Simulation summary

At the scalar-relativistic LDA level, a free pair of neutral silicon and bromine atoms (lowest state found, impact parameter b = 0, vs. Ecm) (remark: not checked against measurements) shows a distance of closest approach (at 1 eV) of 1.643 Å, a distance of closest approach (at 3 eV) of 1.584 Å, a distance of closest approach (at 10 eV) of 1.451 Å, a distance of closest approach (at 30 eV) of 1.255 Å, a distance of closest approach (at 100 eV) of 0.973 Å and a distance of closest approach (at 300 eV) of 0.719 Å.